Computed values

| Formula | Space group | Case | Theory | Remark | Result |
|---|---|---|---|---|---|
| B2N8Sc3Y3 | R3m | - | DFT (PBEsol) | - | density of states within about 0.4 eV of the Fermi level 0.041 states/eV per atom |
| Ca2GeNb2Sn | Cmcm | -1% uniaxial strain along [010] | r2SCAN meta-GGA | - | density of states within about 0.4 eV of the Fermi level 0.615 states/eV per atom; energy relative to the unstrained cell 0.669 meV/atom; uniaxial stress, positive in tension -0.903 GPa |
| Ru4Sc3Zr | C2/m | - | HSE06 hybrid DFT | - | density of states within about 0.4 eV of the Fermi level 0.463 states/eV per atom |
| CoFe2Mn3 | P2/m | - | v2-sregTM | - | density of states within about 0.4 eV of the Fermi level 1.124 states/eV per atom; largest spin moment on one atom 1.539 μB |
| Al4AsGa4PSb6 | Cm | at 1.5 GPa | MS-PBEl | - | density of states within about 0.4 eV of the Fermi level 0.045 states/eV per atom |
| CuIr3Zn4 | Pmmm | - | DFT (PBEsol) | doubtful: it relaxed to a cell whose proportions differ from the given one's by over 8% | density of states within about 0.4 eV of the Fermi level 0.429 states/eV per atom; energy relative to the I4/mmm order -5.066 meV/atom |
| PtNiSi2 | Pm | - | DFT (PBEsol) | - | density of states within about 0.4 eV of the Fermi level 0.283 states/eV per atom |
| Sc2Pd9Ga | P4/mmm | - | PBEsol+SOC | - | density of states within about 0.4 eV of the Fermi level 0.677 states/eV per atom |
| Mn2S8TiV | P-1 | P-1 order with 67% unlike pairs | r²SCAN+rVV10 | - | density of states within about 0.4 eV of the Fermi level 0.272 states/eV per atom; spin polarisation near the Fermi level 71.91 %; largest spin moment on one atom 3.141 μB |
| MgCdCu4O6 | Pmm2 | - | DFT-LDA | - | density of states within about 0.4 eV of the Fermi level 0.336 states/eV per atom |
| Ag6Au2In3Pd | P3m1 | on the lattice of PdNi6Au2In3 | TASK | - | density of states within about 0.4 eV of the Fermi level 0.221 states/eV per atom |
| As3B6InN4 | Imm2 | on the lattice of InB6N4P3 | DFT (PBEsol) | - | density of states within about 0.4 eV of the Fermi level 0.105 states/eV per atom |